At the r2SCAN meta-GGA level, W2O3S3 [Cmm2] (remark: doubtful: it includes the strain energy of another functional's geometry) shows a ΔE_f of -1.17 eV/atom. According to DFT (PBEsol), Co2OS [R-3m] (spins ferromagnetic) has a ΔE_f of -0.33 eV/atom. According to r²SCAN+D3(BJ), orthorhombic barium carbonate (BaCO3) [Pnma] (remark: doubtful: it includes the strain energy of another functional's geometry) has a ΔE_f of -2.40 eV/atom. As measured, it has a formation enthalpy of -1216.3 kJ/mol (witherite, 298 K). At the DFT-LDA level, tetragonal BaCuTeF [P4/nmm] shows a ΔE_f of -2.05 eV/atom. At the PBE+D3(BJ) level, orthorhombic cadmium telluride (CdTe5) [Pmna] shows a ΔE_f of 0.08 eV/atom. At the DFT-LDA level, hexagonal LaFe5 intermetallic [P6/mmm] (remark: doubtful: it includes the strain energy of another functional's geometry) shows a ΔE_f of 0.20 eV/atom. At the AM05 level, cubic WRu2 intermetallic [Fd-3m] (remark: doubtful: it includes the strain energy of another functional's geometry) shows a ΔE_f of 0.37 eV/atom. At the PBE+D3(BJ) level, In2AlGaSb4 [P3m1] (remark: doubtful: it includes the strain energy of another functional's geometry) shows a ΔE_f of -0.04 eV/atom. At the r2SCAN meta-GGA level, trigonal cobalt nickel silicide (Co2NiSi6) [P-3m1] (remark: doubtful: it includes the strain energy of another functional's geometry) shows a ΔE_f of -0.42 eV/atom. According to MACE-MPA-0 (machine-learned potential), rhombohedral MgMnSSe [R3m] (remark: not the ground state) has a ΔE_f of -0.88 eV/atom. At the DFT (PBE) level, orthorhombic In2Ga3N2As3 [Imm2] shows a ΔE_f of -0.04 eV/atom. At the PBE+D3(BJ) level, hexagonal ordered In0.5Al0.5As [P-6m2] (remark: doubtful: it includes the strain energy of another functional's geometry) shows a ΔE_f of 0.03 eV/atom. According to r2SCAN meta-GGA, monoclinic ordered HfS1.25Te0.25Se0.5 [Cm] has a ΔE_f of -1.63 eV/atom. At the PBE+D3 level, rhombohedral KBe2BO3F2 [R32] (C2 starting geometry) shows a ΔE_f of -2.89 eV/atom. According to SevenNet-l3i5 (machine-learned potential), orthorhombic Cr3Fe3Ga2 intermetallic [Amm2] (remark: doubtful: it relaxed to a cell whose proportions differ from the given one's by over 8%) has a ΔE_f of -0.05 eV/atom. At the DFT-LDA level, rhombohedral Li2PbTeO6 [R3] shows a ΔE_f of -1.67 eV/atom. According to SevenNet-l3i5 (machine-learned potential), rhombohedral CaMg4Nd intermetallic [R3m] has a ΔE_f of -0.11 eV/atom. According to DFT (PBE), β-trigermanium tetranitride [P6_3/m] (P63 starting geometry) (remark: doubtful: it includes the strain energy of another functional's geometry) has a ΔE_f of -0.02 eV/atom. In the lab, Ge3N4 (phase not stated) shows a formation enthalpy of -63 kJ/mol, or -0.0933 eV/atom. At the PBE+U level, monoclinic barium titanium vanadium oxide (Ba2TiVO6) [C2/c] shows a ΔE_f of -3.21 eV/atom. According to PBE+U, orthorhombic strontium scandium nickel oxide (Sr4Sc2Ni2O9) [Fmmm] has a ΔE_f of -2.80 eV/atom. At the DFT (PBEsol) level, trigonal indium scandium aluminum nitride (In4ScAlN6) [P3m1] (remark: doubtful) shows a ΔE_f of -0.47 eV/atom. At the r2SCAN meta-GGA level, orthorhombic ruthenium palladium silicide (RuPdSi2) [Pmn2_1] shows a ΔE_f of -0.62 eV/atom. At the SevenNet-0 (machine-learned potential) level, rhombohedral Hf3Si4C3Ge4 [R3m] (remark: doubtful: it includes the strain energy of another functional's geometry) shows a ΔE_f of 0.14 eV/atom. According to DFT-LDA, trigonal Sn6Si5C [P3m1] has a ΔE_f of 0.50 eV/atom. At the DFT-LDA level, monoclinic scandium orthotantalate (ScTaO4) [P2_1] (remark: doubtful: it includes the strain energy of another functional's geometry) shows a ΔE_f of -3.69 eV/atom. According to BLYP, tetragonal W6RhPt intermetallic [P4/mmm] has a ΔE_f of 0.06 eV/atom. According to DFT (PBEsol), hexagonal ZnGa2GeO6 [P-6m2] has a ΔE_f of -1.58 eV/atom. At the r2SCAN meta-GGA level, rhombohedral gallium aluminum oxide (GaAlO3) [R3c] shows a ΔE_f of -2.73 eV/atom. At the DFT (PBEsol) level, hexagonal ScTaSbP [P-6m2] (ordered, space group P-6m2, 35% unlike pairs) shows a ΔE_f of -0.85 eV/atom. According to r2SCAN meta-GGA, BaLaCu2O6 [P4/mmm] has a ΔE_f of -1.90 eV/atom. At the optB86b-vdW level, orthorhombic ordered NbS1.5Te0.5 [Pmn2_1] (remark: doubtful: it includes the strain energy of another functional's geometry) shows a ΔE_f of -1.00 eV/atom. According to PW91, HfTi5C3N3 [Pm] (remark: doubtful: it includes the strain energy of another functional's geometry) has a ΔE_f of -1.37 eV/atom.